Simulation summary

Within PBEsol, GeSb (germanium antimonide) [Pm-3m, cubic] is found to have an atomic volume of 22 Å³/atom. Within PBE, PtSe2 (platinum(IV) selenide) [Pa-3, cubic] is found to have a DOS within ~0.4 eV of E_F of 0.600 states/eV per atom.